We ran r2SCAN on AgCuF<sub>6</sub> (R-3) (remark: doubtful; without LO-TO splitting) and found that its highest optical phonon frequency at Γ is 514 1/cm.

When In<sub>4</sub>AlGaP<sub>2</sub>As<sub>4</sub> (Cm) is calculated with LMBJ, the calculated lowest direct band-gap energy E<sub>dir</sub> is 1.030 eV.

We ran r2SCAN on D022 Pd<sub>3</sub>In and found that its mean density of states in a window of roughly ±0.2 eV centred on E<sub>F</sub> is 0.365 states/eV per atom and its mean Fermi velocity ⟨v<sub>F</sub>⟩ is 7.200 10⁵ m/s.

When Sn<sub>2</sub>ZnN (C2/m) is calculated with HSE06, the heat of formation is 0.51 eV/atom.

When BaAgSn (P-6m2) is calculated with PBEsol (remark: doubtful), the mean density of states in a window of roughly ±0.2 eV centred on E<sub>F</sub> is 0.395 states/eV per atom.

When Cu2Al2SeSTe2 (C2) (-1.5% uniaxial strain along [010]) is calculated with r2SCAN (remark: doubtful), the static k value is 9.6.

We ran HSE06 on Ca<sub>2</sub>RhGaN (P4/mmm) and found that its C<sub>33</sub> is 302.2 GPa, its C<sub>44</sub> is 47.80 GPa, its isotropic Poisson ratio (VRH) is 0.297, its aggregate compressional wave velocity V<sub>P</sub> is 5.231 km/s, its S-wave velocity of the polycrystalline material is 2.809 km/s and its Debye temperature from elastic wave velocities is 350.5 K.

We ran PBEsol on Ti<sub>3</sub>MoC<sub>2</sub>As<sub>2</sub> (P3m1) and found that its Hill shear modulus is 131.4 GPa, its Young's modulus (Voigt–Reuss–Hill average) is 323.9 GPa, its C<sub>11</sub> is 336.4 GPa, its C<sub>12</sub> is 116.7 GPa, its C<sub>13</sub> is 140.6 GPa and its C<sub>33</sub> is 350.1 GPa.

We ran PBEsol on In<sub>4</sub>Al<sub>3</sub>P<sub>4</sub>As<sub>3</sub> (R3m) and found that its volume is 24.3 Å³ per atom.

When BeHgGeS<sub>4</sub> (I-4) is calculated with LDA, the CBM effective mass is 0.19 m0.

We ran PBEsol on ZrAl (P4/mmm) and found that its mean density of states in a window of roughly ±0.2 eV centred on E<sub>F</sub> is 0.752 states/eV per atom, its mean Fermi velocity ⟨v<sub>F</sub>⟩ is 4.909 10⁵ m/s, its Drude plasma energy ħω_p averaged over directions is 5.419 eV, its bare in-plane plasma frequency ω<sub>p</sub>,ab is 5.738 eV, its intraband plasma energy for polarisation parallel to the c axis is 4.718 eV and its bulk resistivity × MFP, directional mean is 9.310 10⁻¹⁶ Ω m².

We ran LDA on Au3AgCu2 (P4/mmm) (remark: doubtful: it relaxed to a cell whose proportions differ from the given one's by over 8%) and found that its lowest zone-centre optic mode frequency (negative when imaginary) is 69.91 1/cm.

When TaNiCo4 (F-43m) is calculated with PBEsol+DMFT, the highest long-lived on-site d-electron moment in the paramagnetic (PM) phase is 0.485 μ_B, the instantaneous d-shell moment (maximum over sites) is 1.507 μ_B and the quasiparticle mass enhancement is 1.829.

When YZr3Al8 (P3m1) is calculated with PBEsol, the mean density of states in a window of roughly ±0.4 eV centred on E<sub>F</sub> is 0.427 states/eV per atom, the Hill shear modulus is 86.38 GPa, the Young's modulus (Voigt–Reuss–Hill average) is 205.0 GPa, the C<sub>11</sub> is 234.3 GPa, the C<sub>12</sub> is 47.57 GPa and the C<sub>13</sub> is 54.22 GPa.

We ran PBEsol on Zr<sub>2</sub>CuHg (P4/mmm) and found that its mean density of states in a window of roughly ±0.2 eV centred on E<sub>F</sub> is 0.959 states/eV per atom, its mean Fermi velocity ⟨v<sub>F</sub>⟩ is 4.243 10⁵ m/s, its Hill shear modulus is 34.82 GPa, its Young's modulus (Voigt–Reuss–Hill average) is 95.19 GPa, its C<sub>11</sub> is 135.9 GPa and its C<sub>12</sub> is 100.7 GPa.

We ran PBEsol on chalcopyrite BeGeN<sub>2</sub> ((100) plane strained biaxially by +1.6%) and found that its elastic strain energy is 4.525 meV/atom and its half-trace of the in-plane stress tensor (compression negative) is 5.192 GPa.